Simulation summary

Compound	Symmetry	Case	Theory	Remark	Result
BiF$_2$N$_2$V	Cmmm, #65	+6.75% [001]/[100] shear strain	GGA-PBE	-	avg. NN distance r$_{NN}$ 1.993 angstrom; shortest center-to-vertex distance in the F coordination polyhedron 2.113 angstrom; longest F–neighbour distance in the first coordination sphere 2.113 angstrom
ordered In$_{0.5}$Ga$_{0.25}$Al$_{0.25}$Sb	P-4m2, #115	(001) in-plane biaxial strain of +2.4%, no out-of-plane cell relaxation	GGA-PBEsol	-	avg. NN distance r$_{NN}$ 2.755 angstrom; shortest center-to-vertex distance in the In coordination polyhedron 2.842 angstrom; longest In–neighbour distance in the first coordination sphere 2.846 angstrom
O$_6$Si$_2$Sn	C2, #5	under uniaxial strain of +2% in the [001] direction, other dimensions fixed	GGA-PBEsol	-	avg. NN distance r$_{NN}$ 1.664 angstrom; shortest center-to-vertex distance in the Si coordination polyhedron 1.626 angstrom; longest Si–neighbour distance in the first coordination sphere 1.638 angstrom
ordered Ga$_{0.5}$In$_{0.5}$ZrN$_2$	Cmmm, #65	in the unit cell of ScInZr$_2$N$_4$	GGA-PBEsol	-	avg. NN distance r$_{NN}$ 2.238 angstrom; average Ga-site bond length (6 nearest neighbors) 2.208 angstrom
O$_5$Ta$_2$	Pbam, #55	+3.6% [100]/[010] shear strain	GGA-PBEsol	-	avg. NN distance r$_{NN}$ 1.864 angstrom; shortest center-to-vertex distance in the O coordination polyhedron 1.816 angstrom; longest O–neighbour distance in the first coordination sphere 2.049 angstrom
Y2AlVO7	Cm	on the lattice of Y2GaVO7	GGA-PBEsol	-	avg. NN distance r$_{NN}$ 1.830 angstrom; average Al-site bond length (4 nearest neighbors) 1.794 angstrom
GeSi2N4	P21/m	+1.6% biaxial strain in the (001) plane, other dimensions held	GGA-PBE	-	avg. NN distance r$_{NN}$ 1.771 angstrom; shortest center-to-vertex distance in the N coordination polyhedron 1.750 angstrom; longest N–neighbour distance in the first coordination sphere 1.885 angstrom
ordered Rb$_{0.5}$Na$_{0.5}$LiO	Pmn2$_1$, #31	under uniaxial strain of +2.4% in the [001] direction, other dimensions fixed	GGA-PBEsol	-	avg. NN distance r$_{NN}$ 2.102 angstrom; shortest center-to-vertex distance in the Na coordination polyhedron 2.247 angstrom; longest Na–neighbour distance in the first coordination sphere 2.496 angstrom
ordered Si$_{0.5}$Ge$_{0.5}$O$_2$	P-4m2, #115	in the unit cell of TiGeO$_4$	rev-vdW-DF2	-	avg. NN distance r$_{NN}$ 1.811 angstrom; average Si-site bond length (4 nearest neighbors) 1.784 angstrom
GaI$_3$	-	2D form, in the unit cell of InI$_3$	GGA-PBE	-	avg. NN distance r$_{NN}$ 2.862 angstrom; thickness between the outermost atoms 3.239 angstrom; average Ga-site bond length (6 nearest neighbors) 2.862 angstrom
perovskite-type BGdRh$_3$	-	+1.5% [110]/[001] shear strain	GGA-PBEsol	-	avg. NN distance r$_{NN}$ 2.251 angstrom; shortest center-to-vertex distance in the Rh coordination polyhedron 2.082 angstrom; longest Rh–neighbour distance in the first coordination sphere 2.082 angstrom
ordered IrNiGe$_{0.75}$Si$_{1.25}$	Pm, #6	+3.6% [100]/[001] shear strain	GGA-PBEsol	-	avg. NN distance r$_{NN}$ 2.353 angstrom; shortest center-to-vertex distance in the Ni coordination polyhedron 2.278 angstrom; longest Ni–neighbour distance in the first coordination sphere 2.967 angstrom
TiTaNb4N6	P3m1	+6.75% shear strain between [0001] and [1-100]	GGA-PBE	-	avg. NN distance r$_{NN}$ 2.154 angstrom; shortest center-to-vertex distance in the N coordination polyhedron 2.075 angstrom; longest N–neighbour distance in the first coordination sphere 2.412 angstrom
ClFeO	-	2D form	GGA-PBEsol	not the ground state	avg. NN distance r$_{NN}$ 2.037 angstrom; thickness between the outermost atoms 5.098 angstrom; unit cell dimension a 3.216 angstrom; unit-cell parameter b 3.723 angstrom; average Fe-site bond length (4 nearest neighbors) 2.013 angstrom
Ge$_2$Sc$_2$Te$_5$	P-3m1, #164	(10-10) in-plane biaxial strain of +1.6%, no out-of-plane cell relaxation	rev-vdW-DF2	-	avg. NN distance r$_{NN}$ 2.926 angstrom; shortest center-to-vertex distance in the Ge coordination polyhedron 2.975 angstrom; longest Ge–neighbour distance in the first coordination sphere 3.016 angstrom
AuCd	P6$_3$/mmc, #194	in the unit cell of AuSn	GGA-PBE	-	avg. NN distance r$_{NN}$ 2.871 angstrom; average Cd-site bond length (6 nearest neighbors) 2.914 angstrom
Ti3Se4Te2	-	sheet	rev-vdW-DF2	-	avg. NN distance r$_{NN}$ 2.600 angstrom; thickness between the outermost atoms 15.99 angstrom; unit cell dimension a 3.588 angstrom; average Ti-site bond length (6 nearest neighbors) 2.629 angstrom
ordered Ge$_{0.5}$Si$_{1.5}$C$_3$	Cm, #8	(010) in-plane biaxial strain of +2.4%, no out-of-plane cell relaxation	r²SCAN	-	avg. NN distance r$_{NN}$ 1.748 angstrom; shortest center-to-vertex distance in the C coordination polyhedron 1.566 angstrom; longest C–neighbour distance in the first coordination sphere 1.694 angstrom
S$_8$TaW$_3$	Pmm2, #25	(010) in-plane biaxial strain of +2%, no out-of-plane cell relaxation	r2SCAN+D3(BJ)	-	avg. NN distance r$_{NN}$ 2.427 angstrom; shortest center-to-vertex distance in the W coordination polyhedron 2.418 angstrom; longest W–neighbour distance in the first coordination sphere 2.430 angstrom
ordered GaSe$_{0.5}$S$_{0.5}$	R3m, #160	-	PBE+D3(BJ)	-	avg. NN distance r$_{NN}$ 2.409 angstrom; unit cell dimension a 3.682 angstrom; average Ga-site bond length (4 nearest neighbors) 2.419 angstrom
ordered InP$_{0.5}$As$_{0.5}$	P-4m2, #115	+2.4% [110]/[001] shear strain	GGA-PBEsol	-	avg. NN distance r$_{NN}$ 2.566 angstrom; shortest center-to-vertex distance in the In coordination polyhedron 2.552 angstrom; longest In–neighbour distance in the first coordination sphere 2.622 angstrom
HfO$_3$Pb	I4/m, #87	(001) in-plane biaxial strain of +3%, no out-of-plane cell relaxation	GGA-PBEsol	-	avg. NN distance r$_{NN}$ 2.019 angstrom; shortest center-to-vertex distance in the O coordination polyhedron 1.924 angstrom; longest O–neighbour distance in the first coordination sphere 2.056 angstrom
AsB	-	2D form	GGA-PBE	-	avg. NN distance r$_{NN}$ 1.953 angstrom; thickness between the outermost atoms 0.000 angstrom; unit cell dimension a 3.383 angstrom; average As-site bond length (3 nearest neighbors) 1.953 angstrom
Gd$_2$O$_2$Se	P-3m1, #164	under uniaxial strain of +1.5% in the [0001] direction, other dimensions fixed	GGA-PBEsol	-	avg. NN distance r$_{NN}$ 2.439 angstrom; shortest center-to-vertex distance in the O coordination polyhedron 2.300 angstrom; longest O–neighbour distance in the first coordination sphere 2.314 angstrom
Cd$_3$S$_4$Sn	Cmmm, #65	in the unit cell of Cd$_3$ZnS$_4$	GGA-PBEsol	-	avg. NN distance r$_{NN}$ 2.635 angstrom; average Sn-site bond length (2 nearest neighbors) 2.708 angstrom
ordered Hf$_{0.5}$Zr$_{0.5}$SeTe	Pm, #6	under uniaxial strain of -2.4% in the [001] direction, other dimensions fixed	PBE+D3(BJ)	-	avg. NN distance r$_{NN}$ 2.720 angstrom; shortest center-to-vertex distance in the Hf coordination polyhedron 2.633 angstrom; longest Hf–neighbour distance in the first coordination sphere 2.884 angstrom
ordered MgSi$_{0.5}$Ge$_{0.5}$O$_3$	Cm, #8	+3.38% [010]/[100] shear strain	GGA-PBEsol	-	avg. NN distance r$_{NN}$ 1.814 angstrom; shortest center-to-vertex distance in the Si coordination polyhedron 1.634 angstrom; longest Si–neighbour distance in the first coordination sphere 1.634 angstrom
ordered PbHf$_{0.5}$Zr$_{0.5}$O$_3$	P4mm, #99	(110) in-plane biaxial strain of +1.6%, no out-of-plane cell relaxation	r²SCAN	-	avg. NN distance r$_{NN}$ 2.138 angstrom; shortest center-to-vertex distance in the Hf coordination polyhedron 1.974 angstrom; longest Hf–neighbour distance in the first coordination sphere 2.320 angstrom
O$_8$SiTi$_3$	C2/m, #12	in the unit cell of Ge$_3$SiO$_8$	r²SCAN	-	avg. NN distance r$_{NN}$ 1.802 angstrom; average Ti-site bond length (6 nearest neighbors) 1.905 angstrom
ordered In$_{0.4}$Ga$_{0.6}$P	R3m, #160	in the unit cell of In$_2$Ga$_3$As$_5$	GGA-PBE	-	avg. NN distance r$_{NN}$ 2.517 angstrom; average P-site bond length (4 nearest neighbors) 2.570 angstrom
CrN$_2$Ti	P4/mmm, #123	under uniaxial strain of +3.6% in the [001] direction, other dimensions fixed	GGA-PBEsol	-	avg. NN distance r$_{NN}$ 2.079 angstrom; shortest center-to-vertex distance in the Ti coordination polyhedron 2.079 angstrom; longest Ti–neighbour distance in the first coordination sphere 2.140 angstrom
BiGaZr$_2$	Amm2, #38	+4.5% [001]/[010] shear strain	GGA-PBEsol	-	avg. NN distance r$_{NN}$ 2.748 angstrom; shortest center-to-vertex distance in the Ga coordination polyhedron 2.640 angstrom; longest Ga–neighbour distance in the first coordination sphere 2.863 angstrom